Q: What does transition-state theory on r2SCAN+rVV10 give for the reaction In-O + NH3 → In-NH2 + H-O of one molecule with one In-O bond in In2O3 glass (at one 2.15 Å In–O bond chosen for a low-energy product, with the attacked In bonded to 6 O and the leaving O bonded to 4 In at 95°, 103° and 124° to the bond) (remark: not checked against measurements; a learned potential made the glass; other bonds change too; the search is unsure in glasses with a metal; leaves out any barrier to the bond's final parting; no tunnelling or back reaction)?
A: The log10 of the reaction rate constant k in s⁻¹ at 400 °C, starting from the molecular precursor state beside the bond is 7.4, the log10 per-bond rate (s⁻¹, equilibrated with 1 bar of gas, 400 °C) is -8.4, the log10 of the reaction rate constant k in s⁻¹ at 900 °C, starting from the molecular precursor state beside the bond is 9.9 and the log10 per-bond rate (s⁻¹, equilibrated with 1 bar of gas, 900 °C) is -2.9.

Task: estimate the GGA-PBEsol result for Ag segregated at the Σ7 (321)[-111] symmetric tilt grain boundary in fcc Ir (area per solute atom of 0.83 nm²) (remark: only its sign in r2SCAN was checked against measurements).
Answer: Rice-Wang change in work of separation per solute atom, solute at its most stable site on either fracture surface (negative if embrittling) -1.92 eV

Q: What does PBEsol on HSE06 geometries give for the Ti–Sr complex (Ti_Hf–Sr_Hf) in m-hafnium(IV) oxide (charge -1, spin 1/2, about C1 symmetry, nucleus: Hf with 7 O at 1.98 to 2.31 Å, 2.2 Å from the atom with the most spin) (remark: this charge is never the stable one)?
A: The ∫(ρ↑ − ρ↓) dV over the atom's Voronoi cell is -0.010 electrons.

Task: estimate the PBEsol on r2SCAN geometries result for Na_i migration in tetragonal Ta4N3 in No. 139 (ordered-vacancy NaCl-type structure) (remark: not checked against measurements).
Answer: activation energy for migration within the (001) plane 2.58 eV, migration barrier in all three dimensions 3.02 eV and transition-state solution energy of Na, highest saddle, vs. elemental bulk Na 11.25 eV

Task: estimate the transition-state theory on PBEsol with r2SCAN+rVV10's prefactor result for an isolated Ga adatom on H-covered Si(111) (H bound 1:1 to the top-layer Si atoms) (remark: the same calculation in r2SCAN+rVV10 missed its lab check on barriers; only a scale, as the barrier is under 3 kT).
Answer: single-path hopping rate in the most favorable direction at 250 °C 1e+11 s⁻¹ and single-path hopping rate in the most favorable direction at 400 °C 1.9e+11 s⁻¹

Q: What does binary-encounter-Bethe (BEB) theory on G0W0 levels//ωB97X-D3(BJ) give for gaseous SiCl3(dmp) (name: trichloro(3-dimethylaminopropyl)silane) (remark: not checked against measurements)?
A: The total electron-impact ionization cross section Q_ion(70 eV) is 30.0 Å², the total electron-impact ionization cross section Q_ion(100 eV) is 28.9 Å², the total electron-impact ionization cross section Q_ion(200 eV) is 22.5 Å², the total electron-impact ionization cross section Q_ion(500 eV) is 13.0 Å² and the total electron-impact ionization cross section Q_ion(1000 eV) is 7.80 Å².

Q: What does PBE0-D3(BJ) on r2SCAN+rVV10 geometries give for one H2O molecule in amorphous Hf2Si2O5N2 (at one cell's lowest site, centred 2.22 Å from the nearest atom of the undisturbed glass, closest contact H to O 1.61 Å) (remark: not checked against measurements; a learned potential made the glass; bonds of the glass change; for the intact gas, which may also react with the glass)?
A: The incorporation energy relative to the isolated gas species (negative if bound) is -1.67 eV.

Q: What does harmonic transition-state theory on RPBE//rev-vdW-DF2 give for the reaction AlF* + H* → Al* + HF* on Rh(100) (remark: no saddle was found on the path)?
A: The log10 of the forward rate constant in s⁻¹ at 200 °C, per site at unit coverages is -8.4, the log10 of the forward rate constant in s⁻¹ at 300 °C, per site at unit coverages is -4.3 and the log10 of the forward rate constant in s⁻¹ at 400 °C, per site at unit coverages is -1.4.

Q: What does HISS give for a Si dangling bond (backed by one Ge, one O and one Si) near the interface of HfO2/SiO2 on Si0.5Ge0.5(001) strained to Si (0.7 Å into the Si0.5Ge0.5 from interface 1, the upper (001) face of Si0.5Ge0.5 against SiO2, total charge 0, reaction: Si-H → H in one of that atom's back bonds) (remark: one path at one site in one model; the end is hardly a minimum; the same calculation in HSE06 missed its lab check)?
A: The activation energy of the reverse reaction is 0.06 eV and the reaction energy is 2.36 eV.

Q: What does r²SCAN give for a Sn-for-As substitution in ZB gallium monoarsenide (charge state +1, 2 unpaired electrons) (remark: rough, as its electronic state depends on the k-points)?
A: The nearest-neighbor Sn–Ga distance is 2.54 Å and the interatomic distance r between Sn and its 2nd–4th closest Ga atoms is 2.60 Å.

Q: What does LDA give for CuSbP2Se6 (monolayer, CuInP2S6-type) (up-polarized, optimized from a polar initial structure) (remark: the same calculation in r2SCAN+rVV10 missed its lab check; another form is lower than the polar one)?
A: The height of the mobile cation above the mid-plane of the layer is 1.214 Å.

Q: What does r2SCAN+rVV10 give for perovskite-type BaZrO3 in which cerium replaces 1 of the zirconium atoms in 8 formula units (SG R-3, σij = 0) (remark: not checked against measurements)?
A: The average length of the bonds to barium is 2.941 Å, the shortest Ba bond length is 2.737 Å, the ECoN(Ba) is 11.1, the maximum displacement of barium atoms from their ideal sites is 0.06 Å, the average length of the bonds to zirconium is 2.106 Å and the shortest Zr bond length is 2.057 Å.